Computed values

rev-vdW-DF2 gives SiH2I2 adsorbed on Si-terminated IrSi(011) (axes b < a < c) precovered with 8.9 Cl per nm² (1.57 nm² cell) (remark: it may split as it lands) a I-Si bond length within the adsorbate of 2.45 Å and a Si-H bond length within the adsorbate of 1.49 Å.